r2SCAN+rVV10 gives dichlorobis(cyclopentadienyl)hafnium adsorbed on a full inhibitor layer of acetylacetone (enol) (bound by Hacac → C5H7O2* + ½ H2; 2.5 per nm²), less one molecule per cell, on bare Ru(0001) (1.57 nm² cell) (remark: not checked against measurements) a molecular adsorption energy (negative if bound) of -1.16 eV.
optB88-vdW//r2SCAN+rVV10 predicts that tricarbonyl(trimethylenemethane)ruthenium adsorbed on a full inhibitor layer of butylphosphonic acid (bound by BuPO3H2 + OH* → PC4H10O3* + H2O; 5.6 per nm²), less one molecule per cell, on native copper oxide modeled as Cu2O(100) with 5.6 bridging OH nm⁻² (1.43 nm² supercell) (remark: not checked against measurements; the reference layer relaxed to a lower form) has a molecular adsorption energy (negative if bound) of -0.83 eV.
rev-vdW-DF2//r2SCAN+rVV10 predicts that butylphosphonic acid adsorbed on amorphous SiO2 with 4.1 OH/nm² (1.45 nm² supercell) (remark: not checked against measurements; one patch of a glass that a learned potential made; the slab has a lower form) has a molecular adsorption energy (negative if bound) of -1.52 eV.
optB88-vdW//r2SCAN+rVV10 predicts that RuO4 adsorbed on a full inhibitor layer of butylphosphonic acid (bound by BuPO3H2 → PC4H10O3* + ½ H2; 5.4 per nm²) on bare Cu(111) (1.48 nm² cell) (remark: not checked against measurements; the adsorbed precursor is ionized, so this holds only at about one per cell) has a molecular adsorption energy (negative if bound) of -0.55 eV.
HSE06-D3(BJ)//r2SCAN+rVV10 predicts that dichlorobis(cyclopentadienyl)hafnium adsorbed on a full inhibitor layer of aniline (bound by aniline + OH* → C6H6N* + H2O; 4.2 per nm²), less one molecule per cell, on amorphous HfO2 with 6.7 OH/nm² (1.19 nm² supercell) (remark: not checked against measurements; one patch of a glass that a learned potential made) has a molecular adsorption energy (negative if bound) of -1.04 eV.
HSE06-D3(BJ)//r2SCAN+rVV10 gives (cyclopentadienyl)tris(dimethylamido)hafnium adsorbed on a full inhibitor layer of hexafluoroacetylacetone (enol) (bound by Hhfac + NH2* → C5HO2F6* + NH3; 1.7 per nm²), less one molecule per cell, on a-Si3N4 with 4.3 NH2/nm² and 4.3 NH/nm² (1.16 nm² supercell) (remark: not checked against measurements; one patch of a glass that a learned potential made; the slab has a lower form) a molecular adsorption energy (negative if bound) of -1.14 eV.
rev-vdW-DF2//r2SCAN+rVV10 gives bis(dimethylamino)dimethylsilane adsorbed on model ruthenium native oxide, disordered RuO2 on Ru(0001), OH density 3.8 per nm² (1.57 nm² supercell) (remark: not checked against measurements; includes a change of the surface's moments; includes a rearrangement of the surface; its electronic state is in doubt; one patch of a glass that a learned potential made) a molecular adsorption energy (negative if bound) of -1.32 eV.
rev-vdW-DF2//r2SCAN+rVV10 gives tricarbonyl(trimethylenemethane)ruthenium adsorbed on a full inhibitor layer of 3-hexyne (bound by hexyne → C6H9* + ½ H2; 2.8 per nm²), less one molecule per cell, on bare TiN(100) (1.78 nm² cell) (remark: not checked against measurements; its electronic state is in doubt) a molecular adsorption energy (negative if bound) of -0.69 eV.
ωB97M-V//r2SCAN+rVV10 predicts that bis(acetylacetonato)dioxomolybdenum adsorbed on amorphous MoO3, OH coverage 4.1 nm⁻² (native MoOx model) (1.46 nm² supercell) (remark: not checked against measurements; one patch of a glass that a learned potential made) has a molecular adsorption energy (negative if bound) of -1.60 eV.
r2SCAN+rVV10 predicts that butanethiol adsorbed on hexagonal-phase La2O3(0001) hydroxylated to 10.0 OH groups/nm² (1.20 nm² supercell) (remark: not checked against measurements; includes a rearrangement of the surface; the slab has a lower form; the surface has many forms, and lower ones may exist) has a molecular adsorption energy (negative if bound) of -0.82 eV.
r2SCAN+rVV10 predicts that 2,2,6,6-tetramethyl-3,5-heptanedione (enol) adsorbed on amorphous Al2O3 with 7.2 OH/nm² (2.22 nm² supercell) (remark: not checked against measurements; one patch of a glass that a learned potential made; the slab has a lower form) has a molecular adsorption energy (negative if bound) of -1.47 eV.
RPBE//r2SCAN+rVV10 gives H2 adsorbed on a full inhibitor layer of butylphosphonic acid (bound by BuPO3H2 → PC4H10O3* + ½ H2; 5.4 per nm²) on bare W(110) (1.48 nm² cell) (remark: r2SCAN+rVV10 missed its lab check on layers' densities and losses) a molecular adsorption energy (negative if bound) of 0.41 eV.
optB88-vdW//r2SCAN+rVV10 gives HfI4 adsorbed on hydroxylated monoclinic ZrO2(-111), with 4.5 bridging OH per nm² (1.33 nm² cell) (remark: not checked against measurements; includes a rearrangement of the surface) a molecular adsorption energy (negative if bound) of -2.96 eV.
RPBE//r2SCAN+rVV10 predicts that H2 adsorbed on a full inhibitor layer of ethanol (bound by EtOH → C2H5O* + ½ H2; 5.9 per nm²) on bare Mo(110) (1.54 nm² cell) (remark: r2SCAN+rVV10 missed its lab check on layers' densities and losses; the reference surface relaxed to a lower form) has a molecular adsorption energy (negative if bound) of 0.03 eV.
r2SCAN+rVV10 predicts that butanethiol adsorbed on NH2/NH3-terminated AlN(0001), with NH2 on 3/4 and NH3 on 1/4 of the topmost Al atoms (1.00 nm² supercell) (remark: not checked against measurements; the polar slab has an unscreened field) has a molecular adsorption energy (negative if bound) of -0.55 eV.
r2SCAN+rVV10 gives acetic acid adsorbed on bare Pt(111) (1.07 nm² cell) (remark: its electronic state is in doubt) a molecular adsorption energy (negative if bound) of -0.87 eV.